K2HfHF5 [Amm2], at 16 GPa
functional: PBEsol
remark: doubtful: two programs disagree under PBEsol
refractive index at 193 nm: 1.864

Ir2HgGa [Fm-3m]
functional: LAK
refractive index at 193 nm: 2.552
extinction coefficient at 193 nm: 2.388

PdHg₂Zn₂ [R3̄m, #166]
functional: r2SCAN
remark: doubtful: two programs disagree under PBEsol
refractive index at 193 nm: 0.640
extinction coefficient at 193 nm: 1.658

Mg₂Y₃ [P4/mmm, #123], at 4.5 gigapascals
functional: revTPSS
remark: doubtful
refractive index at 193 nm: 1.260